r2SCAN run on Ag3TaS4 (No. 215), temperature: 600, carriers: electrons, doping: 19 finished: AMSET electron mobility along the second-best axis at 600 K = 24 cm²/Vs, ratio of POP to total scattering rate for electrons in the pristine crystal at T = 600 K = 83 %, 1/τ_POP (electrons, pure crystal, 600 K) = 56.2 per ps, electron drift mobility μ computed using AMSET at a carrier density of 10¹⁹ cm⁻³ and 600 K = 11 cm²/Vs, σ (AMSET, n_e = 10¹⁹ cm⁻³, T = 600 K) = 18 S/cm, maximum n-type power factor along the best axis at 600 K (AMSET) = 5.5 μW/(cm K²)
r2SCAN run on Ba3Sb2P (No. 189), temperature: 600, carriers: electrons, doping: 19 finished: AMSET electron mobility along the second-best axis at 600 K = 3 cm²/Vs, ratio of POP to total scattering rate for electrons in the pristine crystal at T = 600 K = 89 %, 1/τ_POP (electrons, pure crystal, 600 K) = 151.4 per ps, electron drift mobility μ computed using AMSET at a carrier density of 10¹⁹ cm⁻³ and 600 K = 33 cm²/Vs, σ (AMSET, n_e = 10¹⁹ cm⁻³, T = 600 K) = 53 S/cm, maximum n-type power factor along the best axis at 600 K (AMSET) = 51.8 μW/(cm K²)
r2SCAN run on Al2SiTe (No. 122), temperature: 600, carriers: electrons, doping: 19 finished: AMSET electron mobility along the second-best axis at 600 K = 89 cm²/Vs, ratio of POP to total scattering rate for electrons in the pristine crystal at T = 600 K = 88 %, 1/τ_POP (electrons, pure crystal, 600 K) = 45.2 per ps, electron drift mobility μ computed using AMSET at a carrier density of 10¹⁹ cm⁻³ and 600 K = 53 cm²/Vs, σ (AMSET, n_e = 10¹⁹ cm⁻³, T = 600 K) = 85 S/cm, maximum n-type power factor along the best axis at 600 K (AMSET) = 34.7 μW/(cm K²)
r2SCAN run on orthorhombic zinc monoarsenide, temperature: 600, carriers: electrons, doping: 19 finished: AMSET electron mobility along the second-best axis at 600 K = 168 cm²/Vs, ratio of POP to total scattering rate for electrons in the pristine crystal at T = 600 K = 92 %, 1/τ_POP (electrons, pure crystal, 600 K) = 41.6 per ps, electron drift mobility μ computed using AMSET at a carrier density of 10¹⁹ cm⁻³ and 600 K = 141 cm²/Vs, σ (AMSET, n_e = 10¹⁹ cm⁻³, T = 600 K) = 226 S/cm, maximum n-type power factor along the best axis at 600 K (AMSET) = 57.0 μW/(cm K²)
r2SCAN run on Ga4GeSb2Se (No. 121), temperature: 600, carriers: electrons, doping: 19 finished: AMSET electron mobility along the second-best axis at 600 K = 883 cm²/Vs, ratio of POP to total scattering rate for electrons in the pristine crystal at T = 600 K = 88 %, 1/τ_POP (electrons, pure crystal, 600 K) = 15.1 per ps, electron drift mobility μ computed using AMSET at a carrier density of 10¹⁹ cm⁻³ and 600 K = 474 cm²/Vs, σ (AMSET, n_e = 10¹⁹ cm⁻³, T = 600 K) = 771 S/cm, maximum n-type power factor along the best axis at 600 K (AMSET) = 31.1 μW/(cm K²)